Computed values

Hg2PBr (space group Pmma) by r2SCAN+rVV10 → m*e (∥ layers) 0.14 mₑ, electron density-of-states effective mass 0.22 mₑ, conduction-band effective DOS at 300 K 2.6e+18 per cm³, spacing of the two lowest CBs 0.50 eV, valence-band hole effective mass 0.46 mₑ, in-plane hole effective mass 0.31 mₑ
tetragonal As3 Ga1 Pd4 Sr2 (space group P4̄m2) by r²SCAN → ε″ (interband, 0.5 eV) 75, ε″ (interband, 0.75 eV) 36, ε″ (interband, 1 eV) 26, ε″ (interband, 1.25 eV) 16, ε″ (interband, 1.5 eV) 19, ε″ (interband, 2 eV) 9.9
triclinic B2 Nb1 O6 Sr1 (space group P1̄) by r2SCAN shifted to the HSE06 gap → refractive index in the long-wavelength limit 1.83, ε∞ 3.37, real part of the complex refractive index at 589 nm 2.04, optical birefringence (λ → ∞) 0.141, birefringence (λ = 589 nm) 0.462, direct absorption onset at α = 1 μm⁻¹ 2.07 eV
Tl2CePuS4 (space group P2/m) by r2SCAN+rVV10 → conduction-band effective mass at 2° from the a axis 4.0 mₑ, me* along b 11 mₑ, electron effective mass at 2° from the normal to the ab plane 26 mₑ
trigonal Ga2 La2 Pd3 Pt1 (space group P3m1) by r²SCAN → perceptual lightness L* 70, a* 7, b* value 1, C*ab 8
tetragonal C1 Ca2 Co1 (space group I4̄2d) by r²SCAN → electron occupation of the 3d subshell per cobalt atom 7.9, centroid of the occupied Co 3d PDOS (EF = 0) -1.92 eV, electron occupation of the 2p subshell per carbon atom 3.9, centroid of the occupied C 2p PDOS (EF = 0) -2.89 eV
tetragonal F8 Fr3 Po1 (space group I4̄2m) by r²SCAN → free-carrier plasma frequency 0.15 eV, root-mean-square Fermi velocity 0.96 ×10⁵ m/s, plasma frequency along the direction where it is lowest 0.15 eV, maximum Drude plasma frequency 0.17 eV, degree of spin polarization of the current -68 %
triclinic C₁₄H₁₇N₃O₄ (space group P1̄) by HSE → theoretical smallest direct gap 3.13 eV, theoretical band gap with SOC 3.09 eV
Ti3Fe8Al (space group P3m1) by r²SCAN → free-carrier plasma frequency 2.70 eV, root-mean-square Fermi velocity 2.58 ×10⁵ m/s, figure of merit ρ0λ 18.7 ×10⁻¹⁶ Ω m², plasma frequency along the direction where it is lowest 2.60 eV, maximum Drude plasma frequency 2.89 eV, ρ × λ (best axis) 15.7 ×10⁻¹⁶ Ω m²
triclinic manganese hydrazinium sulfate (space group P1̄) by r2SCAN+U+rVV10 → elastic constant C24 -4.7 GPa, elastic constant C25 3.0 GPa, elastic constant C26 6.0 GPa, elastic constant C34 -5.6 GPa, elastic constant C35 -0.1 GPa, elastic constant C36 -4.3 GPa
orthorhombic La2 Mn2 Se5 (space group Ima2) by r2SCAN+rVV10 → me* along b 0.58 mₑ, electron m* (∥ a) 1.0 mₑ
TiSb (space group P63/mmc) by r²SCAN → density of electronic states at εF 0.49 per eV per atom